Simulation summary

Compound	Symmetry	System	Functional	Result
strontium palladium telluride (SrPdTe)	Fdd2	-	hybrid DFT (HSE06)	unit-cell parameter a 4.485 Å; c-axis length 16.25 Å; density 6.540 g/cm^3; mean nearest-neighbour (NN) spacing 2.905 Å; average nearest-neighbor distance around Sr (CN = 12) 3.471 Å
intermetallic Pt₂Sn₃	P6₃/mmc	Ge at the Pt position (Ge_{Pt}), x_Ge = 25%	DFT (r2SCAN)	unit-cell parameter a 4.513 Å; c-axis length 12.89 Å; average distance from the impurity site to the 8 nearest atoms 2.934 Å; lattice volume change on a per-atom basis 5.262 %
intermetallic AgCu₂Al	Pmmn	-	DFT (r2SCAN)	unit-cell parameter a 4.307 Å; lattice constant b 5.375 Å; c-axis length 4.700 Å; density 7.995 g/cm^3; mean nearest-neighbour (NN) spacing 2.604 Å; closest atom–atom distance 2.575 Å
Ca2PbBr6	-	sheet	hybrid DFT (HSE06)	unit-cell parameter a 4.335 Å; lattice constant b 22.70 Å; thickness excluding van der Waals radii 3.233 Å
intermetallic Ru₄RhNi	P3m1	-	DFT (r2SCAN)	unit-cell parameter a 2.683 Å; c-axis length 12.62 Å; density 11.94 g/cm^3; mean nearest-neighbour (NN) spacing 2.586 Å; closest atom–atom distance 2.535 Å
intermetallic SrAu₂Ga₂	Cmme	Hg at the Ga position (Hg_{Ga}) (5-fold site), 1-in-12 replacement	DFT (r2SCAN)	unit-cell parameter a 6.375 Å; lattice constant b 6.420 Å; c-axis length 10.62 Å; average distance from the impurity site to the 5 nearest atoms 2.842 Å; lattice volume change on a per-atom basis 1.738 %
iron aluminum silicide (Fe₂Al₃Si)	Fd3̄m	Cu at the Al position (Cu_{Al}), 1-in-12 replacement	DFT (r2SCAN)	unit-cell parameter a 10.63 Å; average distance from the impurity site to the 14 nearest atoms 2.737 Å; lattice volume change on a per-atom basis -1.066 %
palladium niobium sulfide (PdNb₂S₆)	C2/m	-	r2SCAN+D3(BJ)	unit-cell parameter a 11.81 Å; lattice constant b 3.274 Å; c-axis length 9.940 Å; conventional unit cell angle β 115.6 degrees
intermetallic TaIr	Pmma	W at the Ir position (W_{Ir}) (site 1 of 2), x_W = 8.33%	DFT (r2SCAN)	unit-cell parameter a 13.74 Å; lattice constant b 2.917 Å; c-axis length 4.793 Å; average distance from the impurity site to the 12 nearest atoms 2.870 Å; lattice volume change on a per-atom basis 0.970 %
rubidium chromium vanadium chloride (RbCrVCl₆)	-	(112̄0)-oriented film, ~9 Å thick	DFT (PBEsol)	unit-cell parameter a 7.357 Å; lattice constant b 10.73 Å; mean nearest-neighbour (NN) spacing 2.413 Å; thickness excluding van der Waals radii 8.835 Å
Gd₂GeO₅	P2₁/c	Rh at the Ge position (Rh_{Ge}), 1-in-4 replacement	DFT (PBEsol)	unit-cell parameter a 9.309 Å; lattice constant b 7.082 Å; c-axis length 6.685 Å; average distance from the impurity site to the 4 nearest atoms 1.926 Å; lattice volume change on a per-atom basis -1.308 %
intermetallic RuIr₇	Fm3̄m	-	DFT (r2SCAN)	unit-cell parameter a 7.671 Å
magnesium lanthanum hafnium oxide (MgLa₂HfO₆)	-	(112̄0)-oriented film, ~11 Å thick	DFT (PBEsol)	unit-cell parameter a 5.628 Å; lattice constant b 8.019 Å; mean nearest-neighbour (NN) spacing 2.088 Å; thickness excluding van der Waals radii 10.47 Å
vanadium platinum boride (VPtB)	Cmcm	-	DFT (r2SCAN)	unit-cell parameter a 3.117 Å; lattice constant b 14.71 Å; c-axis length 2.930 Å; density 12.70 g/cm^3; mean nearest-neighbour (NN) spacing 2.079 Å; closest atom–atom distance 1.722 Å
α-PbO2-type calcium chloride	-	Bi at the Ca position (Bi_{Ca}), 1-in-8 replacement	DFT (r2SCAN)	unit-cell parameter a 6.267 Å; lattice constant b 7.635 Å; c-axis length 7.148 Å; average distance from the impurity site to the 6 nearest atoms 2.925 Å; lattice volume change on a per-atom basis 2.613 %
intermetallic La₂NiAgZn	P2₁/m	Li at the Ag position (Li_{Ag}), x_Li = 12.5%	DFT (r2SCAN)	unit-cell parameter a 7.331 Å; lattice constant b 4.570 Å; c-axis length 7.623 Å; average distance from the impurity site to the 3 nearest atoms 2.702 Å; lattice volume change on a per-atom basis 0.220 %